First-principles data

Q: What does transition-state theory on RPBE//r2SCAN+rVV10 give for the reaction Zn-O-H* + SiCl4 → Zn-O-SiCl3* + HCl (next cycle's ligand exchange; following O-H* + ZnMe2 → O-ZnMe* + CH4 and then O-ZnMe* + H2O → O-Zn(OH)* + CH4; the grafted Zn is bonded to one O and one OH of the surface) on α-cristobalite SiO2(101) with 4.9 single silanols per nm² (1.63 nm² cell) (remark: r2SCAN+rVV10 missed its lab check on barriers; a higher saddle may lie on the way; other bonds change too; this method's largest rise lies between other states)?
A: The log10 reaction rate (s⁻¹ per free site, from the gas, 1 Torr, 100 °C) is -5.8, the log10 reaction rate (s⁻¹ per free site, from the gas, 1 Torr, 200 °C) is -4.4, the log10 reaction rate (s⁻¹ per free site, from the gas, 1 Torr, 300 °C) is -3.4 and the log10 reaction rate (s⁻¹ per free site, from the gas, 1 Torr, 400 °C) is -2.7.